Simulation summary

Calculations on GaIn3BNP4 (Cm) with DFT-r2SCAN yield a Ga4BNP4–In4BNP4 mixing energy (Cm endmembers as reference) of 9.130 meV atom⁻¹.
With DFT (LDA), we obtain for Ga2In2BNP4 (Cm) (remark: doubtful: it includes the strain energy of another functional's geometry) a Ga4BNP4–In4BNP4 mixing energy (Cm endmembers as reference) of 34.07 meV atom⁻¹.